Q: What does HSE06 give for a Hg atom occupying a Zn lattice site (site 2 of 2) in Zn3Ta2O8 (C2/c) (substituted fraction x = 1/6)?
A: The ΔE_sub is 3.1 eV.

Task: estimate the r²SCAN+D3(BJ) result for the Ti6NO(10-11) surface (P-31c) (t_film = 8.0 Å).
Answer: vacuum work function 3.2 eV

Q: What does HSE06 give for La2Pt3InGa4 (C222)?
A: The N(E) within ~0.4 eV of E_F is 0.451 states/eV per atom.

Q: What does HSE06 give for the LaOH(11-20) surface (R-3m) (t_film = 10.0 Å)?
A: The ionization potential is 4.6 eV.

Task: estimate the HSE06 result for Ra2ZrO4 (I4/mmm).
Answer: formation energy from the elements -3.1 eV atom⁻¹

Task: estimate the HSE06 result for the CaCu2Ge(10-10) surface (P6_3/mmc) (t_film = 10.7 Å).
Answer: calculated VBM–CBM gap 0.0 eV

Task: estimate the LDA result for Ta3Mo2Fe (P4/mmm).
Answer: net magnetization 0.1 μB per atom

Q: What does r2SCAN give for a neutral Se-on-Te antisite (site 1 of 2) in Ge4SeTe3 (Pm) (32-atom cell)?
A: The mean outward displacement of first-shell atoms from the defect site is -0.053 Å and the maximum host-atom displacement is 0.137 Å.